Computed values

cubic ruthenium aluminide (111) [Pm-3m, No. 221] (15.5 Å slab cleaved between layers 0.86 Å apart to expose Ru and Al on opposite faces, positions optimized in the 1×1 cell, aluminum lying 0.73 Å below the highest atom of the ruthenium face) was studied in r2SCAN (remark: r2SCAN probably overstates the clean faces' magnetism), where its outward displacement from the ideal bulk position equals -0.04 Å, its in-plane displacement from the bulk position equals 0.00 Å, its Bader charge equals 1.79 e, its d_min(Al-Ru) equals 2.531 Å and its local magnetic moment equals 0.03 μB.